{"compound": "gas-phase oxidative addition Mo(CH2CHCH2)Cp(CO) + Si2H6 → Mo(CH2CHCH2)(SiH3)2Cp(CO)", "method": "ωB97X-D3(BJ)", "singlet TS entropy with respect to the isolated reactants (step 2 of 2, 298 K, 1 bar) [J/(mol K)]": -201.8, "zero-point energy contribution to the transition-state enthalpy relative to the separated reactants (singlet pathway, step 2 of 2) [kJ/mol]": 15.4}
{"compound": "Co", "space_group": "P6_3/mmc, #194", "system": "randomly located carbon interstitial defects (C_i), c = 12.0/100 per lattice site, FM starting guess", "method": "LDA on PBEsol geometries", "density of states at the Fermi level [states/(eV atom)]": 0.97}
{"compound": "amorphous In-Ga-Zn-O (In:Ga:Zn = 4:2:3)", "system": "O atom (bonded to 2 In and 2 Ga at 1.89 to 2.42 Å), quenched structure 4, no defects", "method": "LAK on r²SCAN geometries", "remark": "such values missed their lab check; a learned potential made the glass", "C_Q (e²qQ/h) of ¹⁷O [MHz]": -2.07}
{"compound": "TiN (100), bare", "system": "reaction Ru(PhEt)(Et-chd) → Ru(PhEt)* + Et-chd* (Ru(PhEt)(Et-chd) = (1-ethyl-1,4-cyclohexadiene)(ethylbenzene)ruthenium) at a full inhibitor layer of butanal (bound by butanal → C4H7O* + ½ H2; 5.6 per nm²), less one molecule per cell,, 1.78 nm² periodic slab, gas held at 10 Pa", "method": "transition-state theory on r²SCAN+rVV10", "remark": "not checked against measurements; a structure isn't fully relaxed; from a constrained structure, not a true saddle; with estimated vibrations", "log10 of the forward prefactor in s⁻¹ at 250 °C, with the adsorbed state as the initial state": 13.9, "lg(k/s⁻¹) for the reaction starting from the adsorbed state, 250 °C": -33.9}
{"compound": "near-interface N dangling bond back-bonded to two Si for Si2N2O on Si(001)", "system": "distance from interface 1 into the amorphous Si2N2O: 0.4 Å", "method": "TASK", "remark": "one site in one model; shallow levels aren't counted; the defect moves or rebonds away from this site", "equilibrium charge state at EF = E_VBM of Si [e]": 1, "stable charge state with the Fermi level at the conduction band minimum of Si [e]": 0.00}
{"compound": "gaseous tris(acetylacetonato)iridium (Ir(acac)3)", "system": "Ir atom (bonded to 6 O), isolated molecule", "method": "r²SCAN ΔSCF on r²SCAN+rVV10 geometries", "remark": "its lab check passed, but lacked some of these elements; its calibration, in a metal, may not carry over; less sure for a transition metal in a compound", "Ir 4f7/2 core-electron binding energy (CEBE) relative to vacuum after calibration to a single measured line [eV]": 67.27}
{"compound": "(2×2)-O/Ru(0001) (0.25 ML, hcp hollow)", "system": "C atom (bonded to 3 H and C; one of 3 alike) of intact adsorbed tBuCOOH, coverage 0.99 × 10¹⁴ cm⁻²", "method": "PBEsol ΔSCF on r²SCAN+rVV10 geometries", "remark": "not checked against measurements; the hole is probably overscreened in this small cell; a charge-transfer final state, so the main line may lie higher", "core-level C 1s binding-energy shift (relative to C bonded to 3 H and C in gaseous tBuCOOH, after adding the adsorbate-free surface's work function) [eV]": 0.22}
{"compound": "neutral aqueous hydrolysis of the Si-O bond in the HSQ model cluster SiH3-OSiH3", "system": "+3 explicit H2O, pure H2O, associative", "method": "PBE0-D3(BJ)/SMD//B3LYP-D4", "remark": "this method missed its lab check", "free energy of activation ΔG_act (25 °C, max. rise from reactants or any prior minimum) [kJ/mol]": 79.4, "log10 of the pseudo-first-order Eyring rate constant per bond in s⁻¹ at 25 °C in pure water": -1.1}